First-principles data

an O vacancy with added N near the interface of amorphous SiO2 on amorphous InGaZnO4, 1.2 Å into the amorphous InGaZnO4 from interface 2 / TASK (remark: one site in one model; shallow levels aren't counted; the defect moves or rebonds away from this site; includes a wider rearrangement of the stack; a more oxidized form may be more stable; a charge that is stable in HSE06 wasn't tried in r2SCAN) / q(E_F = E_VBM), a-InGaZnO4: 5 e
Mg_Ga near the a-Al2O3/a-InGaZnO4 interface, within a-InGaZnO4, 0.2 Å beyond interface 2, first shell of 5 O / r2SCAN meta-GGA (remark: one site in one model; shallow levels aren't counted) / q(E_F = E_VBM), a-InGaZnO4: 1 e / equilibrium defect charge in the n-type limit, E_F = E_C of amorphous InGaZnO4: -1 e